First-principles data

We ran rev-vdW-DF2 on IrTe6Br3 (R-3c) and found that its mean electron mass is 0.30 electron masses. When C18H10Br2N2O4 (P21/c) (at 2 GPa) is calculated with PET-MAD-S 1.6+D3(BJ) (machine-learned potential) (remark: doubtful: the cell's symmetry or starting geometry may have kept it from a lower structure; without LO-TO splitting), the top optical phonon is 3233 cm⁻¹.